Simulation summary

Within r²SCAN, rhombohedral Mg₃NP in No. 167 is found to have a volume of 14.4 Å³ per atom.

orthorhombic BiNiY in No. 62 was studied in r²SCAN, where its net magnetization equals 0.00 Bohr magnetons per atom.

Within r²SCAN+rVV10, La4CuP4O in R-3m is found to have a net magnetization of 0.00 Bohr magnetons per atom.

ZrAs2Se5 in C2 was studied in r²SCAN+rVV10, where its theoretical density equals 5.10 g/cc and its cohesion energy equals 3.82 eV/atom.

Within r²SCAN, orthorhombic Ge₂HfN₅Y in No. 67 is found to have a net magnetization of 0.00 Bohr magnetons per atom.

CrRu4Ga2Al in R-3m was studied in PBEsol+DMFT at 600 K with a fixed double counting, paramagnetic, where its energy gap from paramagnetic DMFT equals 0.0 eV, its m*/m_band (DMFT) equals 2.00, its DMFT-calculated electronic heat capacity coefficient per f.u. equals 58.8 mJ/(mol K²), its equal-time local moment from DMFT equals 2.57 μ_B and its local magnetic moment at long times in dynamical mean-field theory equals 1.80 μ_B.

cubic ReSTe(1 1 1) surface in No. 216 was studied in r²SCAN+rVV10 (remark: may be polar), where its surface energy per unit area equals 1.05 J m-2.

Within r²SCAN+rVV10, the (22-1) surface of Na(H2S)(SeH) in C2/m is found to have a surface energy per unit area of 0.01 J m-2.